Calculated properties

GGA-PBEsol gives SnCuRh₂ [P4/mmm] a density of states within about 0.2 eV of the Fermi energy of 0.636 states/eV per atom, a ⟨vF⟩ of 2.712 10⁵ m/s, a Voigt–Reuss–Hill shear modulus of 65.45 GPa, a Hill-averaged Young's modulus of 177.2 GPa, a second-order elastic constant C11 of 320.0 GPa and a second-order elastic constant C12 of 97.78 GPa.

PBEsol+SOC gives CdRu₂Hf [P4/mmm] a density of states within about 0.2 eV of the Fermi energy of 1.046 states/eV per atom, a largest single-site spin moment (m_max) of 0.269 Bohr magnetons and a largest orbital moment magnitude on any atom of 0.022 Bohr magnetons.

rVV10 gives HfSeTe [P3m1] (+1% biaxial strain in the (0001) plane) a density of states within about 0.2 eV of the Fermi energy of 0.146 states/eV per atom, an E_strain of 1.544 meV per atom and a half-trace of the in-plane stress tensor (compression negative) of 0.924 GPa.

HSEsol gives ZnIrSr [P6̄m2] a density of states within about 0.2 eV of the Fermi energy of 0.283 states/eV per atom and a ⟨vF⟩ of 8.212 10⁵ m/s.

LDA gives MoHfCN [Pmn2₁] a density of states within about 0.2 eV of the Fermi energy of 0.550 states/eV per atom.

r²SCAN gives Ga₃BP₃Sb [P3m1] a density of states within about 0.2 eV of the Fermi energy of 0.135 states/eV per atom.

HSE12s+SOC predicts that PtAuCaGe₂ [I4̄m2] has a density of states within about 0.2 eV of the Fermi energy of 0.357 states/eV per atom.

GGA-PBEsol gives MgBeAsH [P3m1] (on the lattice of MgBePH) a density of states within about 0.2 eV of the Fermi energy of 0.069 states/eV per atom.

HSE12+SOC gives CuTiGe [P6̄2m] a density of states within about 0.2 eV of the Fermi energy of 0.470 states/eV per atom.

r²SCAN gives SrMg2PtPb [I4mm] a density of states within about 0.2 eV of the Fermi energy of 0.569 states/eV per atom.

mBEEF predicts that Hf2VTiN4 [Pmm2] (on the lattice of Hf2ZrTiN4) (remark: doubtful) has a density of states within about 0.2 eV of the Fermi energy of 0.285 states/eV per atom, a spin polarization P close to the Fermi level of -32.18 % and a largest single-site spin moment (m_max) of 2.213 Bohr magnetons.

revTPSS predicts that Ni₂ZrMg [Amm2] has a density of states within about 0.2 eV of the Fermi energy of 0.707 states/eV per atom.